Y2AlInBr8 [P-1] was studied in DSH, where its calculated E_g equals 3.27 eV.
Experiment gives Au (Fm-3m) a shear modulus of 27 GPa (polycrystal, pure, annealed), a Young's modulus of 82.7 GPa (wrought), a C11 of 186 GPa (single crystal, 298 K, adiabatic), a C12 of 161 GPa (single crystal, 298 K) and a C44 of 41.5 GPa (fcc, single crystal, 298 K). fcc Au was studied in DFT-PBEsol, where its electronic density of states near the Fermi level (within about 0.4 eV) equals 0.320 states/eV per atom, its Voigt–Reuss–Hill shear modulus equals 24.49 GPa, its E_VRH equals 70.22 GPa, its elastic stiffness constant C11 equals 193.9 GPa, its elastic stiffness constant C12 equals 166.8 GPa and its elastic stiffness constant C44 equals 36.39 GPa.
Ti2AuZn [I4/mmm] was studied in vdW-DF3-opt1, where its volume equals 15.6 Å^3/atom.
Mn2SnSe4 [Cmmm] was studied in optB86b-vdW (remark: doubtful: it includes the strain energy of another functional's geometry), where its ΔH_f equals -0.33 eV/atom.
Within DFT-r2SCAN, Nb6PdPt [Pm-3] is found to have an incompressibility of 208 GPa.
Within HSE03, YInS2 [R-3m] is found to have a calculated lowest direct band-gap energy E_dir of 2.593 eV and a hole eff. mass (directional harmonic avg.) of 0.300 m_e.
Sn4SiGe5 [R3m] (at 2 GPa) was studied in PET-OMAD-S (machine-learned potential), where its lowest ω_opt(Γ) (< 0 if imaginary) equals 27.10 cm^-1.
ScInN2 [I41/amd] was studied in MN15, where its calculated lowest direct band-gap energy E_dir equals 4.380 eV.
Within DFT-PBEsol, Sn3Ge3SeSTe4 [Cm] is found to have a Voigt–Reuss–Hill shear modulus of 25.71 GPa, an E_VRH of 63.51 GPa, a Poisson's ratio (Hill) of 0.235, a polycrystalline longitudinal elastic wave velocity v_l of 3.466 km/s, a v_t (polycrystal) of 2.039 km/s and a Debye temperature from elastic constants of 225.0 K.
Within DFT-r2SCAN, Ca6S5Se [C2/m] is found to have a lowest ω_opt(Γ) (< 0 if imaginary) of 129.4 cm^-1, an average high-frequency dielectric constant of 4.673 and an isotropically averaged refractive index n(λ → ∞) of 2.162.
Rb2MnI5Br [I4mm] was studied in DFT-HSE06, where its volume equals 40.6 Å^3/atom.
GaSe [Fm-3m] was studied in DFT-PBEsol, where its electronic density of states near the Fermi level (within about 0.2 eV) equals 0.400 states/eV per atom and its avg. Fermi velocity v_F equals 10.18 10⁵ m/s.